Computed values

three-layer WS₂/MoS₂/WS₂ van der Waals heterostructure with the bottom-to-top stacking sequence AbA BaB AbA, stacking listed bottom to top, anions in uppercase, layers strained to a common in-plane lattice constant / r2SCAN+rVV10 (remark: not checked against measurements) / fraction of the CBM state localized on layer 2 from the bottom 100 % / fraction of the CBM state localized on layer 3 from the bottom 0.00 %